{"compound": "(100)-oriented ScCo₂BSi surface", "space_group": "I4mm, No. 107", "system": "film 7.2 angstroms in thickness", "method": "vdW-DF2", "work function [eV]": 4.13}